According to r²SCAN+rVV10, Mo(CO)6 adsorbed on a full inhibitor layer of butyltrihydroxysilane (bound by Si(nBu)(OH)3 + H* → SiC4H11O2* + H2O; 2.8 per nm²) on amorphous SiO2 with 4.1 OH per nm² (1.45 nm² cell) (remark: one patch of a glass that a learned potential made; the slab has a lower form) has a closest O···H contact, O of the molecule to H of an inhibitor of 2.55 Å, a vertical distance of the precursor's Mo above the undisturbed layer's highest heavy atom of 0.1 Å and a Bader charge of the adsorbate of -0.03 e.

According to r²SCAN+rVV10, Hf(NO3)4 adsorbed on a full inhibitor layer of acetic acid (bound by AcOH → C2H3O2* + ½ H2; 6.7 per nm²) on clean Cu(111) surface (supercell area of 1.48 nm²) (remark: the adsorbed precursor has a lower state, perhaps behind a barrier) has a closest O···H contact, O of the molecule to H of an inhibitor of 2.61 Å, a vertical distance of the precursor's Hf above the undisturbed layer's highest heavy atom of 3.9 Å and a Bader charge of the adsorbate of -0.32 e.

According to r²SCAN+rVV10, MoO2Cl2 adsorbed on a full inhibitor layer of pivalic acid (bound by tBuCOOH → C5H9O2* + ½ H2; 3.9 per nm²), less one molecule per cell, on bare TiN(100) slab (supercell area of 1.78 nm²) (remark: it binds more strongly between the inhibitors; the adsorbed precursor is ionized, so this holds only at about one per cell) has a closest O···H contact, O of the molecule to H of an inhibitor of 2.34 Å, a vertical distance of the precursor's Mo above the undisturbed layer's highest heavy atom of 1.9 Å and a Bader charge of the adsorbate of -0.49 e.

According to r²SCAN+rVV10, Mo(CO)6 adsorbed on a full inhibitor layer of octylphosphonic acid (bound by OctPO3H2 → PC8H18O3* + ½ H2; 5.4 per nm²), less one molecule per cell, on clean W(110) surface (supercell area of 1.48 nm²) (remark: the reference layer relaxed to a lower form) has a closest O···H contact, O of the molecule to H of an inhibitor of 2.44 Å, a vertical distance of the precursor's Mo above the undisturbed layer's highest heavy atom of 1.6 Å and a Bader charge of the adsorbate of -0.17 e.